Crystal	System	Theory	Remark	+2/0 trap level above the valence band edge of 4H-SiC [eV]	Depth of the +2/0 charge transition level below the conduction band edge of 4H-SiC [eV]	Thermodynamic transition level ε(+2/0) relative to the valence band maximum of amorphous SiO2 [eV]	Trap depth below the conduction band of amorphous SiO2, +2/0 transition [eV]
model 3 of an O vacancy near the interface of SiO2 on polar 4H-SiC faces	a-SiO2/4H-SiC(000-1) C-face, interface 2, 5.2 Å into the a-SiO2, site bonded to 2 Si	HSE	one site in one model; not converged with the cell's size; this method missed its lab check	0.65	2.49	3.14	4.33